DFT results

non-crystalline In–Ga–Zn oxide with [In]:[Ga]:[Zn] = 10:1:1, O atom (bonded to 3 In and 1 Zn; 3.31 Å from the defect) at an O vacancy holding one H (charge +1; as H on metal; the missing O was bonded to 2 In and 1 Ga; nearest metals Ga at 2.0 Å, In at 2.4 Å, In at 2.7 Å, In at 3.1 Å and In at 3.3 Å); r2SCAN (remark: such values missed their lab check; a learned potential made the glass); ¹⁷O NMR quadrupolar coupling parameter C_Q 1.42 MHz; asymmetry parameter of the nuclear quadrupole interaction 0.71
monoclinic zirconia (P2_1/c), pair made of an interstitial hydrogen atom and a nitrogen atom occupying an oxygen lattice site (H_i–N_O), charge -1, spin 1/2, on the O site with 3 Zr at a mean 2.09 Å, about C1 symmetry, nucleus: H with 1 N at 1.03 Å and 2 Zr at 2.41 to 2.49 Å, part of the defect, 2.41 Å from the atom with the most spin; r2SCAN on HSE06 geometries (remark: this charge is never the stable one); ¹H Fermi contact coupling 5.85 MHz; ¹H anisotropic hyperfine constant b (A∥ = a + 2b) 1.85 MHz; local spin population from Voronoi analysis 0.011 electrons
anatase TiO2:Mg,Ta (4 Mg and 8 Ta at Ti sites, 12-formula-unit cell), energetically most favorable arrangement found, stress-free (P-1), referred to the ideal anatase cell with a ≤ b; r2SCAN+rVV10 (remark: not checked against measurements); unit-cell dimension a 3.880 angstrom; b-axis length 3.894 angstrom; cell parameter along the c axis 9.952 angstrom; formula-unit volume 37.59 Å3; maximum deviation from 90° of the angles between lattice vectors 0.4 °
Si-alloyed polar Pca2₁ ZrO2 with Si on 6.25% of cation sites, Zr30Si2O64 SQS (one configuration), (001) film strained biaxially by -2%, collective polarization reversal with role reversal of polar and spacer layers; r2SCAN+rVV10 (remark: not checked against measurements); energy of the switched state referenced to the as-built state, dopants staying on the same sites -4.8 meV per formula unit; spontaneous polarization P_s (half the switched charge along c) 40.4 μC cm⁻²
gaseous [InF3]2, name: indium trifluoride dimer; ωB97M-V without VV10//ωB97X-D3(BJ) (remark: not checked against measurements); static isotropic electronic polarizability α_iso 8.64 Å3
bare (0001)-oriented ruthenium surface, C atom (in C4H11OSi; bonded to 3 H and C) of reacted SiMe3(OEt) (split into C4H11OSi (on Ru) and CH3 (on Ru)), at a coverage of 0.99/nm²; r2SCAN ΔSCF on r2SCAN+rVV10 geometries (remark: its lab check passed, but had no case like this; other products may be lower; the hole is probably overscreened in this small cell; a charge-transfer final state, so the main line may lie higher); C 1s binding energy (referenced to the Fermi level, calibrated to one measured line) 284.88 eV
(2×1)-reconstructed Si(100) surface with one Si–OH and one Si–H per dimer, all Si–OH on the same side of the row, Cl atom (bonded to Al; accepting an H bond from O) of intact adsorbed AlMe2Cl, at a coverage of 0.85/nm²; r2SCAN on r2SCAN+rVV10 geometries; net Bader charge of the chlorine atom in the ground state -0.82 e; q_Bader(Cl) with the core hole (hole charge included) -0.02 e; ΔN_Bader of the adsorbate (core-hole state minus ground state, overestimates charge transfer) 0.11
gaseous Ta(NtBu)Br, name: bromo(tert-butylimido)tantalum; ωB97M-V without VV10//ωB97X-D3(BJ) (remark: a ground state's spin is unsure; spin-contaminated); molecular dipole moment 1.28 D
Si(CH3)3(OC(CH3)(CHC(CH3)(O))) adsorbed on Cu(111); RPBE//rev-vdW-DF2 (remark: the same calculation in rev-vdW-DF2 missed its lab check); ΔE_ads (negative for stable adsorption) 0.47 eV; formation energy ΔE_f with respect to gaseous CH4, H2O, SiH4 and H2 7.55 eV
P21/c-phase Hf0.5Zr0.5O2 with 6.25% of cation sites Y, 6.25% of cation sites Ga and 3.12% of O sites vacant to compensate charge, zero external stress, random alloy modelled by one Hf14Zr14Y2Ga2O62 SQS; PBEsol (remark: not checked against measurements); smallest pseudocubic lattice constant 5.135 angstrom; intermediate pseudocubic lattice constant 5.174 angstrom; long-axis lattice parameter of the pseudocubic cell 5.297 angstrom
HCHO(ads) → CH2(ads) + O(ads) on hexagonal MoSi2(10-11) (Si termination); optB88-vdW//rev-vdW-DF2 (remark: the same calculation in rev-vdW-DF2 missed its lab check); activation energy from the adsorbed reactant 0.89 eV; saddle-point energy with respect to the gaseous reactant -1.01 eV
gaseous ZnCl2(OH2), name: aquadichlorozinc; CCSD(T)//ωB97X-D3(BJ) (remark: not checked against measurements); IP_vert 11.11 eV; adiabatic ionization energy 10.49 eV; vertical electron affinity (VEA) 0.27 eV; adiabatic electron affinity EA_ad (anion fragments into a weakly bound complex) 0.91 eV; anion VDE (anion is a weakly bound complex of fragments) 2.82 eV